Computed values

rev-vdW-DF2 run on Mo(HN(CH3)2)(N(CH3)2)3N adsorbed on Mo/N-terminated β-Mo2N(001) (remark: some starts fell apart, so it may be short-lived) finished: d(Mo_ads–N_surf), shortest = 2.11 Å, shortest Mo_ads–Mo_surf distance = 2.58 Å, d(N_ads–Mo_surf), shortest = 1.76 Å, longest Mo–N bond in the adsorbed species = 2.45 Å, longest C–N bond in the adsorbed species = 1.49 Å
r2SCAN+rVV10 run on Mo(NMe2)4 adsorbed on amorphous Si3N4 with 4.3 NH2 and 4.3 NH per nm², non-dissociative adsorption, θ = 0.86 nm⁻² (remark: partly dissociated, with a bond stretched by over 18%; one small patch, and a learned potential made the glass; the surface is metastable, as it has a lower form; a bond of the surface opens) finished: length of the shortest adsorbate-to-surface Mo-N bond = 2.33 Å, length of the shortest adsorbate-to-surface N-Si bond = 1.82 Å, largest change in Mo-N bond length on adsorption = 0.361 Å, largest change in C-N bond length on adsorption = 0.025 Å, largest change in C-H bond length on adsorption = -0.013 Å